r2SCAN+D3(BJ)-ATM run on antifluorite K2O, (110) surface, film 11.2 angstroms in thickness finished: calculated Eg (direct) = 1.525 eV
PBE+D3(BJ) run on rhombohedral TiSSe [R3m, rhombohedral], two-dimensional (2D) nanosheet, 5 monolayers (remark: doubtful: the gap is so narrow that the bands may be crossed or inverted) finished: calculated Eg (direct) = 0.646 eV